DFT results

- orthorhombic ZnGaPS in No. 29: HSEsol ΔH$_f$ -0.71 eV/atom
- rhombohedral Y$_3$As$_5$O$_{12}$ in No. 146: HSE06 hybrid DFT net spin moment 0.00 μB/atom
- tetragonal Sr$_4$Cu(PO$_4$)$_3$ in No. 122: r2SCAN meta-GGA theoretical E$_g$ 2.87 eV
- Ni9Rh2O13 in C2/m: r2SCAN meta-GGA K$_0$ 161 GPa
- (221)-oriented Heusler MgNi$_2$In surface in No. 225, NSP calculation: r2SCAN meta-GGA surface energy 1.45 J/m2
- rhombohedral CaMn(BO$_3$)$_2$ in No. 148: r2SCAN meta-GGA net spin moment 0.00 μB/atom
- tetragonal Mg$_2$Pd$_2$Al in No. 139: r2SCAN meta-GGA K$_0$ 83 GPa
- rhombohedral Cs$_2$Ba$_2$SrO$_4$ in No. 166: r2SCAN+rVV10 K$_0$ 35 GPa
- kappa-Co3AlC in Pm-3m, (110) surface: r2SCAN meta-GGA surface energy 2.51 J/m2
- (103)-oriented orthorhombic Ni$_4$TiO$_6$ surface in No. 70: r2SCAN+U ionization energy 5.51 eV
- tetragonal V$_{13}$In$_2$ in No. 123: r2SCAN meta-GGA net spin moment 0.00 μB/atom
- rhombohedral Ni$_8$GaAl in No. 166: r2SCAN meta-GGA K$_0$ 204 GPa
- monoclinic Be$_2$AlSbTe$_2$ in No. 9: r2SCAN+rVV10 K$_0$ 57 GPa
- rhombohedral NiGe$_{64}$ in No. 166: r2SCAN meta-GGA shear modulus 53 GPa, tensile modulus 128 GPa
- orthorhombic LiCdAlTe$_3$ in No. 21: HSE06 hybrid DFT theoretical minimum direct band gap 2.39 eV, theoretical band gap with SOC 2.13 eV
- (100)-oriented monoclinic NiCoTe$_4$ surface in No. 10, slab: large: r2SCAN meta-GGA r²SCAN adsorption energy of F 0.35 eV